First-principles data

* Ni3MgLi14N6 (P31m): r2SCAN meta-GGA formation energy -0.41 eV per atom